We ran ωB97X-D3(BJ) on the vapor-phase reaction of Ir(acac)(CO) with SiH$_2$Cl$_2$ to form the oxidative-addition product IrH(SiHCl$_2$)(acac)(CO) (acac: acetylacetonate) and found that its Hirshfeld charge on the Ir in the first reactant is 0.11 e, its Si-H distance (reacting bond in the second reactant) is 1.47 Å, its Si-H Mayer bond order (reacting bond in the second reactant) is 0.94 and its Hirshfeld charge on the Si in the second reactant is 0.35 e.